First-principles data

HSE06 predicts that OsPd8 (I4/mmm) (remark: doubtful) has an E_f of 0.04 eV atom⁻¹. PBEsol predicts that HfAlPd6 (P4/mmm) has an E_f of -0.78 eV atom⁻¹. PET-OMat-S (machine-learned potential) gives Y8C2BiSb3 (Amm2) an E_f of -0.80 eV atom⁻¹. MS2 predicts that TiNb2Ir4Al (R-3m) (remark: doubtful: it includes the strain energy of another functional's geometry) has an E_f of -0.54 eV atom⁻¹. PBEsol predicts that Al3Te2 (R-3m) has an E_f of -0.08 eV atom⁻¹. SCAN predicts that Tl2WBr6 (Fm-3m) (remark: doubtful: it includes the strain energy of another functional's geometry) has an E_f of -0.75 eV atom⁻¹. PBEsol predicts that Cd2WMoN4 (P-6m2) has an E_f of -0.18 eV atom⁻¹. PET-OMat-S (machine-learned potential) predicts that Fe2KSe2 (I4/mmm) has an E_f of -0.47 eV atom⁻¹. r2SCAN gives Ti2Ir2Co2MgGa (P-4m2) an E_f of -0.63 eV atom⁻¹. mBEEF gives TiTaCo3Ir (R3m) (remark: doubtful: it includes the strain energy of another functional's geometry) an E_f of -0.36 eV atom⁻¹. r2SCAN gives TaCoIrAl5 (P2) (P2 order) an E_f of -0.37 eV atom⁻¹. PET-OMat-S (machine-learned potential) predicts that CsRbHg2SbP (P-3m1) has an E_f of -0.28 eV atom⁻¹. TM gives CrCu2 (Pnma) (remark: not the ground state; doubtful: it includes the strain energy of another functional's geometry) an E_f of 0.36 eV atom⁻¹. PBEsol gives Ba2UMnS6 (Fm-3m) an E_f of -1.51 eV atom⁻¹. LDA predicts that C6H7BrO3 (P1) (remark: doubtful: it includes the strain energy of another functional's geometry) has an E_f of -0.35 eV atom⁻¹. r2SCAN predicts that BaNiIrSi2 (I-4m2) has an E_f of -0.69 eV atom⁻¹. MACE-MPA-0 (machine-learned potential) predicts that Mg3CrN4 (C2/m) has an E_f of -0.74 eV atom⁻¹. MACE-MPA-0 (machine-learned potential) gives nickel indium sulfide (I-4) an E_f of -0.40 eV atom⁻¹. r2SCAN predicts that Cd3PtGa3Ge2 (P-62m) has an E_f of -0.04 eV atom⁻¹. MS2 predicts that Sr2AlBiO6 (I4/m) (remark: doubtful: it includes the strain energy of another functional's geometry) has an E_f of -2.44 eV atom⁻¹. rev-vdW-DF2 predicts that Sn3SSe5 (Cm) has an E_f of -0.37 eV atom⁻¹. r2SCAN gives Cs2NaMnClF5 (I4mm) an E_f of -2.82 eV atom⁻¹. LDA predicts that Ge6SSeTe4 (Cm) (remark: doubtful: it includes the strain energy of another functional's geometry) has an E_f of -0.02 eV atom⁻¹. r2SCAN gives HgMg3Se2Te2 (R3m) an E_f of -0.99 eV atom⁻¹. LDA gives ScTi2N3 (P-3m1) (remark: doubtful: it includes the strain energy of another functional's geometry) an E_f of -2.48 eV atom⁻¹. PBEsol predicts that InAl4BAs6 (P3m1) has an E_f of -0.19 eV atom⁻¹. r2SCAN gives TiTa2Ge2 (P4/mbm) an E_f of -0.47 eV atom⁻¹. HSE06 predicts that chrome carbide (Cmcm) has an E_f of 0.55 eV atom⁻¹. Experiment gives Cr3C2 (Pnma) a formation enthalpy of -85.4 kJ/mol (298 K). LDA gives KLaZr2O6 (Amm2) (remark: doubtful: it includes the strain energy of another functional's geometry) an E_f of -3.56 eV atom⁻¹. r2SCAN gives RuCoPtPd (Pmmm) (remark: doubtful: it includes the strain energy of another functional's geometry) an E_f of 0.10 eV atom⁻¹. PET-OMat-S (machine-learned potential) gives Ga2SnTe (I-42d) an E_f of -0.16 eV atom⁻¹. r2SCAN gives Co6Pt2SiGe3 (P3m1) (remark: doubtful: it includes the strain energy of another functional's geometry) an E_f of -0.10 eV atom⁻¹.